Calculated properties

HSE06 run on HfZrO4 (HZO) [Pc], Zr-site Y paired with Zr-site Y (YZr–YZr), polar orthorhombic phase, Hf and Zr in alternate (001) planes, charge -1, spin 1/2, about C1 symmetry, nucleus: Hf with 7 O at 2.05 to 2.21 Å, 2.17 Å from the atom with the most spin (remark: this charge is never the stable one) finished: local spin population from Voronoi analysis = -0.016 electrons, N_s↑ − N_s↓ in the atom's PAW sphere = -0.001 electrons, p-orbital spin population in the atom's PAW sphere = -0.001 electrons, integrated d spin density inside the atomic PAW sphere = -0.016 electrons
HSE06 run on 3C-silicon carbide, Si-site Rh (RhSi), 3C polytype, charge 0, spin 1/2, about C3v symmetry, nucleus: Si with 4 C at 1.86 to 1.89 Å, 3.12 Å from the atom with the most spin, mean of 3 alike finished: local spin population from Voronoi analysis = 0.024 electrons, N_s↑ − N_s↓ in the atom's PAW sphere = 0.002 electrons, p-orbital spin population in the atom's PAW sphere = 0.002 electrons, integrated d spin density inside the atomic PAW sphere = 0.006 electrons
PBEsol on HSE06 geometries run on monoclinic hafnium oxide [P21/c], O-site F paired with Hf-site In (FO–InHf), charge -1, spin 1/2, on the O site with 3 Hf at a mean 2.08 Å, about C1 symmetry, nucleus: Hf with 7 O at 2.06 to 2.24 Å, 4.01 Å from the atom with the most spin (remark: this charge is never the stable one) finished: local spin population from Voronoi analysis = 0.018 electrons
r2SCAN on HSE06 geometries run on β-gallium oxide, Ga-site Fe paired with Ga-site Li (FeGa–LiGa), charge 0, spin 5/2, on the Ga site with 4 O at a mean 1.84 Å and the Ga site with 6 O at a mean 2.00 Å, about C1 symmetry, nucleus: Fe with 6 O at 1.73 to 2.11 Å, part of the defect and with the most spin finished: local spin population from Voronoi analysis = 3.379 electrons
PBEsol on HSE06 geometries run on α-quartz silica [P3221], Si-site Hf paired with Si-site Hf (HfSi–HfSi), charge -1, spin 1/2, about C1 symmetry, nucleus: Si with 4 O at 1.58 to 1.63 Å, 5.15 Å from the atom with the most spin finished: local spin population from Voronoi analysis = 0.005 electrons
PBEsol on HSE06 geometries run on Si (silicon), In on a lattice site paired with Te on a lattice site (InSi–TeSi), charge 0, spin 1/2, about C3v symmetry, nucleus: Si with 4 Si at 2.35 to 2.36 Å, 5.77 Å from the atom with the most spin, mean of 6 alike (remark: the cell is far too small for this state) finished: local spin population from Voronoi analysis = 0.006 electrons
PBEsol on HSE06 geometries run on wurtzite AlN [P63mc], Sc on Al's site next to Ti on Al's site, charge 0, spin 1/2, about Cs symmetry, nucleus: Al with 4 N at 1.88 to 1.91 Å, 3.02 Å from the atom with the most spin finished: local spin population from Voronoi analysis = 0.010 electrons
PBEsol on HSE06 geometries run on beta-silicon nitride, Si-site Hf paired with a Si-on-N antisite (HfSi–SiN), charge 0, spin 1/2, on the N site with 3 Si at a mean 1.74 Å, about C1 symmetry, nucleus: Si with 1 N at 2.03 Å and 2 Si at 2.34 to 2.35 Å, part of the defect and with the most spin finished: local spin population from Voronoi analysis = 0.394 electrons
HSE06 run on monoclinic zirconia, Zr-site Hf paired with Zr-site Ti (HfZr–TiZr), charge -1, spin 1/2, about C1 symmetry, nucleus: Zr with 7 O at 2.06 to 2.29 Å, 3.43 Å from the atom with the most spin finished: local spin population from Voronoi analysis = 0.003 electrons, N_s↑ − N_s↓ in the atom's PAW sphere = 0.001 electrons, integrated d spin density inside the atomic PAW sphere = 0.002 electrons
r2SCAN on HSE06 geometries run on C (carbon) [Fd-3m], Au on a lattice site (AuC), charge +2, spin 1/2, about C3v symmetry, nucleus: C with 4 C at 1.50 to 1.56 Å and 1 Au at 2.54 Å, 1.5 Å from the atom with the most spin, mean of 3 alike finished: local spin population from Voronoi analysis = 0.000 electrons
DD-PBE0 on HSE06 geometries run on GaP (gallium phosphide), P-site O paired with Ga-site Si (OP–SiGa), charge +1, spin 1/2, about Cs symmetry, nucleus: P with 4 Ga at 2.33 to 2.38 Å, 2.33 Å from the atom with the most spin, mean of 2 alike (remark: this charge is never the stable one) finished: local spin population from Voronoi analysis = 0.034 electrons
r2SCAN on HSE06 geometries run on zinc-blende GaAs [F-43m], N on As's site next to Sn on Ga's site, charge 0, spin 1/2, about C3v symmetry, nucleus: Ga with 4 As at 2.46 Å, 10.39 Å from the atom with the most spin, mean of 3 alike (remark: a mean over unlike nuclei or directions) finished: local spin population from Voronoi analysis = 0.007 electrons